Simulation summary

Crystal  Symmetry  System  Theory  Result
Fe22GaB6  Fm-3m  -  r2SCAN  net spin moment 1.9 μB per atom
Ba3Ca4H12Br2  P-6  -  r2SCAN  net spin moment 0.0 μB per atom
Zr2Co2Ga3Al7  Pma2  (013) face, no spin  r2SCAN  surface energy γ 1.6 J m-2
LaInTeO6  P-31c  point defect V_O  the study of a defect in HSE06 (with r2SCAN's lattice and size correction)  donor level below the CBM (HSE06) 2.55 eV; energy distance from the anion vacancy's deepest charge transition level to the closer band edge with the HSE06 hybrid functional 2.27 eV
BaMn4FeGe3  P4/mmm  -  r2SCAN  density 6.24 g/cm^3; energy above the lowest-energy combination of other phases 30 meV atom⁻¹; cohesive energy 3.78 eV per atom; density of states at the Fermi level 0.27 per eV per atom
CaLaCoNiAl4  P21/m  -  PBEsol  G-modulus 45 GPa; E-modulus 111 GPa
orthorhombic PbO  -  (001) face, atoms: as cut, against: water  band alignment in G0W0 (on r2SCAN's bands)  ionization energy (G0W0) 6.04 eV; depth of the G0W0 quasiparticle conduction band edge below the vacuum level 2.93 eV; G₀W₀ band-edge margin for HER at pH 7 1.10 eV; G0W0 driving force for oxygen evolution at pH 7 0.78 eV; minimum band-edge margin for straddling the water redox potentials at neutral pH at the G₀W₀ level 0.78 eV
Ba3PO2N2H  Pnma  -  HSE06  calculated band-gap energy 3.5 eV